DFT results

formula & space group & system & method & remark & weakest principal silicon-29 hyperfine coupling [MHz] & median-magnitude eigenvalue of A(²⁹Si) [MHz] & ²⁹Si A-tensor eigenvalue of greatest magnitude [MHz] \\
\hline
beta-SiC & - & C antisite on the Si site adjacent to a Si vacancy, 3C polytype, charge -1, spin 3/2, about Cs symmetry, nucleus: Si with 4 C at 1.83 to 1.94 Å, 3.51 Å from the atom with the most spin, mean of 2 alike & HSE06 & the isotropic part lacks core polarization & 8.01 & 8.51 & 8.83 \\
diamond cubic Si & Fd-3m & substitutional S, charge +1, spin 1/2, about Td symmetry, nucleus: Si with 3 Si at 2.34 Å and 1 S at 2.44 Å, with the most spin, mean of 4 alike & HSE06 & the isotropic part lacks core polarization & -13.6 & -13.6 & -49.2 \\